{"formula": "B₂BeO₄", "sg": "I4̄, no. 82", "xc": "DFT-r2SCAN", "compression modulus [GPa]": 227}
{"formula": "BCa₃N₄Sc", "sg": "C2/m, no. 12", "xc": "TASK", "computed min. direct gap minus Eg (TASK mGGA) [eV]": 0.04}
{"formula": "AuInTi", "sg": "Cmcm, no. 63", "xc": "DFT-r2SCAN", "cell volume per atom [Å3/atom]": 18.8}
{"formula": "RhSnZr", "sg": "P6̄2c, no. 190", "xc": "DFT-r2SCAN", "mass per unit volume [g/cm3]": 9.12, "energy relative to the most stable decomposition products [meV/atom]": -110, "cohesive energy per atom [eV per atom]": 5.64, "density of states at the Fermi level [per eV per atom]": 0.40}